First-principles data

Task: estimate the hybrid DFT (HSE06) result for AsTe (Cmcm, No. 63).
Answer: theoretical bandgap energy 0.00 eV

Task: estimate the r2SCAN+rVV10 result for ordered Si₀.₅Ge₀.₅O₂ (P-3m1, No. 164).
Answer: theoretical bandgap energy 4.61 eV